r2SCAN meta-GGA run on K2LiBO3 (C2/m) finished: heat of formation = -2.1 eV/atom